PET-OMat-S (machine-learned potential) run on Rh-Cu compound Rh4Cu5 (I4/mmm), neutral Cu-on-Rh antisite, 27-atom simulation cell, Rh-rich chemical potentials finished: E_form = -0.18 eV
DFT (PBEsol) run on FeCoNiB3 (iron cobalt nickel boride) (Cm), neutral Ni monovacancy (site 2 of 2), 36-site supercell, all Δμ = 0 relative to the elemental phases finished: E_form = 2.01 eV
PET-OMAD-S (machine-learned potential) run on ScZr4Ni5Sn5 (R3m), neutral Sn vacancy (site 3 of 5), 45-atom cell, from the pure elements finished: E_form = 4.82 eV
DFT (r2SCAN) run on LiCd2AlSe4 (lithium cadmium aluminum selenide) (I-4), neutral Se monovacancy, 40-site supercell, all Δμ = 0 relative to the elemental phases finished: E_form = 3.41 eV
hybrid DFT (HSE06) run on CaPt3Al2 (P6/mmm), neutral Al vacancy, 36-atom cell, from the pure elements (remark: doubtful: it includes the strain energy of another functional's geometry) finished: E_form = 2.73 eV
DFT (PBEsol) run on Sn5Ge3Si6 (P1), neutral Si vacancy (next to 1 Ge and 3 Si), 28-atom cell, from the pure elements finished: E_form = 1.70 eV
DFT (PBEsol) run on Hf3SiC (Cmcm), neutral C monovacancy, 30-site supercell, all Δμ = 0 relative to the elemental phases finished: E_form = 2.49 eV
WC run on LiBi4Nb3O14 (lithium bismuth niobium oxide) (C2/c), neutral O monovacancy (site 3 of 7), 44-site supercell, all Δμ = 0 relative to the elemental phases (remark: doubtful: it includes the strain energy of another functional's geometry) finished: E_form = 4.44 eV
DFT (r2SCAN) run on Mg-Rh-Pd-Au compound Mg4RhPd2Au (R-3m), neutral Mg-on-Rh antisite, 32-site supercell, all Δμ = 0 relative to the elemental phases (remark: doubtful) finished: E_form = 1.08 eV
SCAN+rVV10 run on ordered Sc0.4Ga0.2Al0.4N (Imm2), neutral Ga monovacancy, 50-site supercell, all Δμ = 0 relative to the elemental phases (remark: doubtful: it includes the strain energy of another functional's geometry) finished: E_form = 6.99 eV
DFT (PBEsol) run on Cr4SnSe8 (chromium tin selenide) (F-43m), neutral Sn-on-Cr antisite, 26-site supercell, all Δμ = 0 relative to the elemental phases finished: E_form = 0.31 eV
DFT (LDA) run on Li2MgSi (F-43m), neutral Li vacancy (next to 4 Li and 4 Mg), 64-atom cell, from the pure elements (remark: doubtful: it includes the strain energy of another functional's geometry) finished: E_form = 0.14 eV
PET-MAD-S 1.6 (machine-learned potential) run on Mg-Zn-Sn compound Mg3Zn2Sn (P4/mmm), neutral Mg-on-Sn antisite, 54-site supercell, all Δμ = 0 relative to the elemental phases finished: E_form = -0.31 eV
DFT (PBEsol) run on CsYbCoS3 (cesium ytterbium cobalt sulfide) (Cmcm), neutral Yb self-interstitial, 36-site supercell, all Δμ = 0 relative to the elemental phases (remark: doubtful) finished: E_form = -2.63 eV
DFT (PBEsol) run on FrInO2 (francium indium oxide) (I-42d), neutral Fr monovacancy, 32-site supercell, all Δμ = 0 relative to the elemental phases finished: E_form = 3.51 eV
r2SCAN+D3(BJ) run on SnGeIn4Se8 (R3m), neutral Se vacancy (next to 3 In and 1 Sn), 28-atom cell, from the pure elements (remark: doubtful: it includes the strain energy of another functional's geometry) finished: E_form = 0.80 eV